Crystal	System	Functional	Remark	Result
three-step thermal ALD of Mo on the Mo(110) surface with sequential MoF₅, HI and H₂ exposures	doses: 10 Pa for 2 s then 100 Pa for 10 s then 100 Pa for 10 s, with 5 s purges	a mean-field microkinetic model on rev-vdW-DF2 (worse than guessing on published processes)	this model missed its lab check; no growth of Mo, with solid MoI2 favoured; that may be false, as this functional puts deposition too far uphill; not yet steady; the outcome rests on a by-product's vapour pressure, which is very unsure	net Mo loading per cycle at T = 100 °C 0.0060 atoms/nm²
thermal AB-cycle ALD of Mo₃Si (A = MoI₄, B = SiH₂I₂) on Si-terminated Mo₃Si(110)	doses: 10 Pa for 2 s then 100 Pa for 10 s, with 5 s purges	a mean-field microkinetic model on RPBE//rev-vdW-DF2 (worse than guessing on published processes)	this model missed its lab check; growth from the precursor alone may be false; some by-products' volatility is assumed; unlimited, CVD-like growth from an endless supply of gas, off the film's composition	net Mo loading per cycle at T = 300 °C 1500 atoms/nm²; net Si loading per cycle at T = 300 °C 2900 atoms/nm²; net Mo loading per cycle at T = 400 °C 18000 atoms/nm²; net Si loading per cycle at T = 400 °C 36000 atoms/nm²
thermal ALD of MoSi2 on Si-terminated tetragonal MoSi2(112) from MoCl4, then SiH3CH3	doses: 10 Pa for 2 s then 100 Pa for 10 s, with 5 s purges	a mean-field microkinetic model on rev-vdW-DF2 (worse than guessing on published processes)	this model missed its lab check; some by-products' volatility is assumed; saturation is unsure, as dense layers rebuild the surface; no growth of MoSi2, with solid C favoured; that may be false, as this functional puts deposition too far uphill; not yet steady	net Mo loading per cycle at T = 200 °C 0.021 atoms/nm²; net Si loading per cycle at T = 200 °C -0.0084 atoms/nm²